First-principles data

crystal	symmetry	case	method	remark	result
Sc4BCl6	Pbam	r2SCAN structure, axes c < a < b	DFT-HSE06	-	areal ballistic conductance for transport normal to the (001) plane 0.223 ×10¹⁵ S/m²; areal ballistic conductance for transport normal to the (100) plane 0.0247 ×10¹⁵ S/m²; areal ballistic conductance for transport normal to the (010) plane 0.0262 ×10¹⁵ S/m²; areal ballistic conductance for transport normal to the (110) plane 0.0271 ×10¹⁵ S/m²; areal ballistic conductance for transport normal to the (101) plane 0.215 ×10¹⁵ S/m²; areal ballistic conductance for transport normal to the (011) plane 0.215 ×10¹⁵ S/m²
single-layer SnS sheet with the SnS-type lattice	-	εxx = εyy = -1%, uniform P → −P switching in a fixed cell	HSE06 on r2SCAN+rVV10 geometries	not checked against measurements; not at this method's own saddle	energy barrier ΔE for ferroelectric switching 74.25 meV per 4-atom cell
gaseous AsBr⁻	-	doublet, anion of: arsenic monobromide	ωB97X-D3(BJ)	-	zero-point energy EZP 0.016 eV; harmonic frequency 251 cm-1
scission of a ring bond in cyclo[C(O)CCHCHCH]*, yielding CHCHCHCCO*, on Cu(111)	-	-	rev-vdW-DF2	-	breaking C–C bond length in the transition state 2.10 Å; absolute value of the transition-state imaginary frequency, frozen slab 306 cm-1; net Bader charge of the adsorbate at the transition state -0.79 e; zero-point energy correction to the forward activation energy -0.09 eV
the reaction MoO(OH)Cl* → MoO(OH)* + Cl* on Mo/N-terminated β-Mo2N(001)	-	-	optB88-vdW//rev-vdW-DF2	this method puts whole depositions too far uphill	ΔE of reaction with adsorbates at infinite separation -0.29 eV
Al-substituted Si3Ge (P-4m2, 1.56% of Ge atoms replaced, dopant density 1.9×10²⁰ cm⁻³)	-	ordered alloy, periodic dopants in charge state q = 0, undoped lattice parameters from r2SCAN, w/o SOC	TASK on r2SCAN geometries	not checked against measurements	folding-corrected band slope dE/dk at the Fermi surface relative to the undoped band's 0.98; band-unfolding weight on the Fermi surface 85 %; Al-projected weight of the band at EF 1.5 %; band weight on replaced host atom (undoped, at FS) 0.6 %
gaseous TiCl4(PH3)⁺	-	doublet, in loosely held pieces, cation of: tetrachloro(phosphine)titanium	ωB97X-D3(BJ)	DFT may falsely share the charge between the ion's pieces	zero-point energy EZP 0.884 eV
interstitial F in amorphous In-Ga-Zn oxide (In:Ga:Zn = 3:1:2)	-	charge -1, as a fluoride ion, with F bonded to Zn at 1.96 Å, In at 2.20 Å, In at 2.54 Å	DFT-r2SCAN	a learned potential made the glass	highest harmonic wavenumber of the defect with the host atoms frozen 401 cm-1; net charge on that F (Bader partitioning) -0.81 e
wurtzite AlN with 16.7% La on the cation sublattice	-	σ = 0, monodomain, single SQS configuration, Al40La8N48	DFT-r2SCAN	not checked against measurements	piezoelectric constant e33 1.11 C m⁻²; piezoelectric constant e31 -0.57 C m⁻²; piezoelectric constant e15 -0.54 C m⁻²; substrate-clamped piezoelectric coefficient (e31,f) -0.94 C m⁻²
bare TiSi2 (C54) (001)	-	MoCl5 adsorbed on a full inhibitor layer of acetylacetone (enol) (bound by Hacac → C5H7O2* + H*; 2.6 per nm²), 1.57 nm² supercell	optB88-vdW//r2SCAN+rVV10	not checked against measurements; the adsorbed precursor is ionized, so this holds only at about one per cell; the slab has a lower form	molecular adsorption energy (negative if bound) -2.06 eV
gas-phase dissociation SnH2(py)⁺ → SnH(py)⁺ + H	-	py: pyridine	ωB97M-V//ωB97X-D3(BJ)	not checked against measurements	0 K dissociation energy 1.54 eV
perovskite-phase SrTiO3 with 1 nitrogen and 1 fluorine co-substituted for oxygen in every 4 formula units	-	most stable of the arrangements considered, mechanically free, symmetry Pm, pseudocubic a, b, c from shortest to longest	DFT (LDA)	not checked against measurements; functionals give different space groups	lattice parameter along the a axis 3.839 Å; lattice parameter b 3.862 Å; lattice parameter c 3.917 Å; unit-cell volume per formula unit (V/Z) 58.08 Å³; avg. ∠M–X–M (X = anion linking MX₆ octahedra) 168.4 °
gas-phase dissociative electron attachment e⁻ + SiHMe3 → SiHMe2⁻ + CH3	-	-	ωB97M-V//ωB97X-D3(BJ)	not checked against measurements	minimum energy thermochemically required for the reaction at 0 K 2.95 eV
gas-phase dissociative electron attachment e⁻ + Cu(acac)(PH3) → Cu(PH3) + acac⁻	-	acac: acetylacetonato	B2GP-PLYP-D3(BJ)//ωB97X-D3(BJ)	not checked against measurements	minimum energy thermochemically required for the reaction at 0 K 1.73 eV
reaction Ru(cymene)(tmm)* → Ru(cymene)* + tmm* on Ru(0001)	-	cymene: p-cymene, tmm: trimethylenemethane	RPBE//rev-vdW-DF2	the path may rise further; only an estimate, as no saddle converged; the reactant is unbound in this method, so this means little	reaction barrier measured from the adsorbed reactant 1.08 eV
indium gallium zinc oxide	P2/m	F substituting for O neighboring Li substituting for Zn, Ga and Zn ordered in rows, charge +1, spin 1/2, on the O site with 3 In and 1 Zn at a mean 2.12 Å, about Cs symmetry, nucleus: Li with 4 O at 1.90 to 2.13 Å and 1 F at 2.08 Å, part of the defect, 2.13 Å from the atom with the most spin	DD-PBE0 on HSE06 geometries	-	isotropic hyperfine constant a(⁷Li) -1.84 MHz; b(⁷Li) in A∥ = a + 2b 2.18 MHz; CQ(⁷Li) 0.15 MHz; local spin population from Voronoi analysis -0.004 electrons
Si36O75H6 model of amorphous SiO2 with a 1:6 OH-to-Si ratio	-	one H2O molecule, at the bottleneck of one simulation cell, within a ring of 12 Si and 12 O, centered 2.13 Å from the nearest atom of the unperturbed glass, shortest contact H···O 1.93 Å	transition-state theory on r2SCAN+rVV10	not checked against measurements; the glass is a bond-switching model; may hold only below about 10^1 Pa; a lower path may be missing; uncertain by an order of magnitude or more; a real film may be far more permeable	decadic logarithm of the gas permeability coefficient in mol·m⁻¹·s⁻¹·Pa⁻¹ for that cell at infinite dilution and 25 °C -18.7
an O vacancy near the interface of amorphous HfO2 on monolayer MoS2	-	1.1 Å into the amorphous HfO2 from interface 1, at a site bonded to 2 Hf, Fermi level at the VBM of monolayer MoS2, against O2 molecules	HSE06+D3(BJ)	one site in one model; the defect moves or rebonds away from this site; not converged with the cell's size; not checked against measurements	ΔHf (q = 0) 5.66 eV
Be-substituted polar orthorhombic HfO2 with Be on 3.12% of cation sites and 1.56% of the O sites vacant to compensate it	-	(111) film, biaxial strain ε = 0%, one quasi-random cation arrangement in a Hf31BeO63 cell	r2SCAN+rVV10	not checked against measurements	average low-frequency dielectric constant at constant strain 20.8; static dielectric constant perpendicular to the film plane at constant strain 21.5; mean high-frequency relative permittivity 4.66; κ along the long axis a (static, fixed strain) 18.4; ε22^S (static) 22.4; κ along the polar axis c (static, fixed strain) 21.6
half-Heusler MgNiSb	-	relaxed using the r2SCAN functional	LAK + Boltzmann transport with a constant mean free path	the same calculation in r2SCAN missed its lab check	1/(e·abs(mean RH)) at 295 K 2.78 ×10²² cm⁻³; Hall-effect mobility at 295 K per nm of carrier mean free path 2.13 cm² V⁻¹ s⁻¹
gas-phase ion-pair formation e⁻ + SiH2(py) → SiH2⁻ + pyridine⁺ + e⁻	-	py: pyridine	PBE0-D3(BJ)//ωB97X-D3(BJ)	not checked against measurements	minimum energy thermochemically required for the reaction at 0 K 9.15 eV
PtF6 adsorbed on Si-terminated PtSi(011) (axes b < a < c)	-	-	rev-vdW-DF2	some starts fell apart, so it may be short-lived	shortest interfacial F–Si bond, adsorbate F to surface Si 1.68 Å; longest intra-adsorbate Pt-F bond length 2.23 Å
solid Ag(C10H10F7O2)(PEt3) (C10H10F7O2 has SMILES CC(C)(C)C(=O)C=C([O-])C(F)(F)C(F)(F)C(F)(F)F)	-	molecular crystal, space group Pbcn, 8 formula units per primitive cell	rev-vdW-DF2	this method missed its lab check on differences between like compounds	zero-point contribution to ΔH_sub -2.4 kJ/mol
splitting of chemisorbed CHCC into adsorbed CCC and a hydrogen adatom on Al-terminated θ-CuAl2(001)	-	-	r2SCAN+rVV10//rev-vdW-DF2	the same calculation in rev-vdW-DF2 missed its lab check; the surface itself rearranges	reaction barrier measured from the adsorbed reactant 2.03 eV